Calculated properties

Formula & Symmetry & Method & Result \\
\hline
Cl6 Sb1 Tl1 Zn1 & P312, trigonal & r2SCAN+rVV10 & volume per atom 29.1 Å³ per atom \\
Sc10Ge3Te3 & P-62m & r²SCAN & density of states at the Fermi level 0.53 per eV per atom \\
Na4Ce3SnS8 & R-3m & r²SCAN & saturation magnetization 0.020 T; spin polarisation P(E$_F$) 30 % \\
YAu$_2$ZnGa & I$\bar{4}$m2, No. 119 & r²SCAN & Ga 4s orbital occupancy per atom 1.5; E$_F$-referenced center of mass of the occupied Ga 4s partial DOS -6.55 eV; Ga 4p orbital occupancy per atom 2.7; E$_F$-referenced center of mass of the occupied Ga 4p partial DOS -3.55 eV \\